compound, space group, system, theory, remark, formation energy [eV]
UPdCu4, "F-43m, #216", "neutral palladium monovacancy, 24-site supercell, all Δμ = 0 relative to the elemental phases", r2SCAN-L, doubtful: it includes the strain energy of another functional's geometry, 2.53
La6CoTe2, "P31m, #157", "neutral lanthanum monovacancy (14-fold site), 27-site supercell, all Δμ = 0 relative to the elemental phases", hybrid DFT (HSE06), doubtful: it includes the strain energy of another functional's geometry, 1.45
tetragonal yttrium oxychloride, "P4/nmm, #129", "neutral chlorine monovacancy, 24-site supercell, all Δμ = 0 relative to the elemental phases", DFT (r2SCAN), -, 4.48
Rb2SrCdAs2, P-4m2, "neutral Sr-on-Rb antisite, 24-atom cell, from the pure elements", MS1, doubtful: it includes the strain energy of another functional's geometry, -0.04